First-principles data

| Crystal | System | Functional | Remark | Result |
|---|---|---|---|---|
| C vacancy near the SiO₂/4H-SiC interface on the polar faces (model 3) | 3.2 Å into the 4H-SiC from interface 2, the C face, (000-1), of 4H-SiC against SiO2, at a site bonded to 4 Si | DFT-HSE06 | one site in one model; includes a wider rearrangement of the stack; the carrier is trapped on other atoms nearby; involves a charge that breaks a bond of the interface's own; this method missed its lab check | effective correlation energy U (charge -1) -0.46 eV |
| a Si vacancy near the interface of SiO2 on Si0.75Ge0.25(110) strained to Si | 2.9 Å into the Si0.75Ge0.25 from interface 1, at a site bonded to 2 Ge + 2 Si | DFT-r2SCAN | one site in one model; includes a wider rearrangement of the stack; the carrier is trapped on other atoms nearby; its rebonding leaves an atom further out short of a bond; not converged with the cell's size; the same calculation in HSE06 missed its lab check | effective correlation energy U (charge 0) 0.89 eV; effective correlation energy U (charge -1) -0.09 eV |